{"compound": "amorphous HfO2 with 6.7 OH per nm²", "system": "reaction O-H* + Hf(NO3)4 → O-Hf(NO3)3* + HNO3 at a full inhibitor layer of acetylacetone (enol) (bound by Hacac + OH* → C5H7O2* + H2O; 3.3 per nm²), 1.19 nm² cell, gas at 10 Pa", "method": "transition-state theory on rev-vdW-DF2//r2SCAN+rVV10", "remark": "not checked against measurements; one patch of a glass that a learned potential made; the inhibitors move aside, over an unknown barrier; with estimated vibrations", "Ea for desorption of the gaseous product (Arrhenius, 250 °C) [eV]": 0.62, "log10(k_des/s⁻¹) of the gaseous product at 250 °C": 11.5}